Computed values

Compound & Case & Functional & Remark & Isotropic hyperfine coupling constant A$_{iso}$ of the 75As nucleus with the most spin density, charge state -1 [MHz] \\
\hline
Si dangling-bond site backed by three N and substituted with As, near the interface of Si$_{3}$N$_{4}$ on the polar orientations of Al$_{0.25}$Ga$_{0.75}$N & 1.0 Å into the amorphous Si3N4 from interface 2, the N face, (000-1), of Al0.25Ga0.75N against Si3N4 & HSE06 & one site in one model; this method missed its lab check & -9.3 \\